Computed values

HSE06 run on TiNi5Cu2 in I4/mmm finished: electronic density of states near the Fermi level (within about 0.2 eV) = 0.232 states/eV per atom
LDA run on cubic LaTiO3 in Pm-3m finished: electronic density of states near the Fermi level (within about 0.2 eV) = 0.376 states/eV per atom
v2-sregTM run on Ca2N2Br in C2/c (remark: doubtful: the average over energy may be far from the value at the Fermi level itself, and can even change the other way) finished: electronic density of states near the Fermi level (within about 0.2 eV) = 0.393 states/eV per atom
rSCAN run on Cr3Si-type Mo3Si, uniaxial [001] strain of -3% (remark: doubtful) finished: electronic density of states near the Fermi level (within about 0.2 eV) = 0.470 states/eV per atom
PBEsol run on Au3AgSn3 in Cm, #8 finished: electronic density of states near the Fermi level (within about 0.2 eV) = 0.354 states/eV per atom
MS-B86bl run on Ni3In2Te2 in C2/m, on the lattice of Ni3Bi2Te2 finished: electronic density of states near the Fermi level (within about 0.2 eV) = 0.544 states/eV per atom
rSCAN run on TiCrIrZn in F-43m, #216, -3% axial strain along [001] at fixed cross-section finished: electronic density of states near the Fermi level (within about 0.2 eV) = 0.119 states/eV per atom, spin polarization P close to the Fermi level = 12.93 %, maximum atom-resolved spin moment = 2.904 μB
HSE06 run on W3Pt2 in P63/mmc finished: electronic density of states near the Fermi level (within about 0.2 eV) = 0.907 states/eV per atom